According to GGA-PBEsol, Ga₅AlN₃As₃ (Cm) has a mass density of 5.487 g/cm3, an avg. NN distance rNN of 2.103 Å, a cell parameter a of 11.67 Å, a b of 3.598 Å, a c of 10.12 Å and a β angle of the conventional unit cell of 113.8 °.
According to HSE06+D3, C₃H₉ClSi (P2₁/m) has a mass density of 1.153 g/cm3, an avg. NN distance rNN of 1.218 Å and a β angle of the conventional unit cell of 91.39 °.
At the GGA-PBEsol level, Gd2YMn4Sn4 (Immm) (remark: not the ground state) shows a mass density of 7.937 g/cm3, an avg. NN distance rNN of 2.777 Å, a cell parameter a of 4.459 Å, a b of 7.163 Å, a c of 14.38 Å and an average of the 17 shortest interatomic distances from the Gd site of 3.399 Å.
According to r²SCAN, RhPdIn₂ (P4/mmm) (initialized in form 2 of P4/mmm) has a mass density of 10.75 g/cm3, an avg. NN distance rNN of 2.794 Å, a cell parameter a of 3.163 Å, a c of 6.779 Å and a min. NN distance for Rh of 2.782 Å.
According to r2SCAN+D3(BJ), NbSe2 (C2/m) (remark: doubtful: the cell's symmetry or starting geometry may have kept it from a lower structure) has a mass density of 6.373 g/cm3, an avg. NN distance rNN of 2.597 Å, a cell parameter a of 6.025 Å, a b of 3.480 Å, a c of 6.235 Å and a β angle of the conventional unit cell of 90.03 °. Experimentally, NbSe2 (P63/mmc) has a density of 6.3 g/cm³.
According to GGA-PBEsol, Na₂HCl (P4/mmm) has a mass density of 1.772 g/cm3, an avg. NN distance rNN of 2.681 Å, a cell parameter a of 3.796 Å, a c of 5.362 Å and an average of the 6 shortest interatomic distances from the Na site of 2.683 Å.
According to r²SCAN, LiScHfCoCu₂Al₃ (Pm) has a mass density of 6.043 g/cm3, an avg. NN distance rNN of 2.551 Å, a cell parameter a of 7.108 Å, a b of 3.057 Å, a c of 7.150 Å and a β angle of the conventional unit cell of 118.4 °.
According to r²SCAN, MoAu2 (P6/mmm) has a mass density of 16.13 g/cm3, an avg. NN distance rNN of 2.687 Å, a cell parameter a of 4.656 Å, a c of 2.687 Å and an average of the 11 shortest interatomic distances from the Au site of 2.861 Å.
According to r²SCAN, A15 Cr₃Rh (Pm-3n) (ε_biax = -1% in the (001) plane) has a mass density of 8.986 g/cm3, an avg. NN distance rNN of 2.340 Å, a shortest Rh nearest-neighbour distance of 2.547 Å, a maximum first-shell Rh–neighbour separation r_max of 2.573 Å and an εzz (z normal to the (001) plane) of 0.742 %.
At the r2SCAN+D3(BJ) level, CH3SnNO (Pnma) shows a mass density of 2.843 g/cm3, an avg. NN distance rNN of 1.475 Å, a cell parameter a of 7.834 Å, a b of 6.935 Å, a c of 7.042 Å and an average of the 3 shortest interatomic distances from the Sn site of 1.692 Å.
According to r²SCAN, Y₄Ga₃Sn (Pmm2) has a mass density of 5.717 g/cm3, an avg. NN distance rNN of 2.876 Å, a cell parameter a of 4.113 Å, a b of 4.404 Å, a c of 10.96 Å and an average of the 7 shortest interatomic distances from the Y site of 3.133 Å.
According to HSE, CsRbPdSe2 (C2/m) (C2/m order with 43% unlike pairs) has a mass density of 5.117 g/cm3, an avg. NN distance rNN of 2.925 Å, a cell parameter a of 15.56 Å, a b of 7.798 Å, a c of 11.17 Å and a β angle of the conventional unit cell of 112.4 °.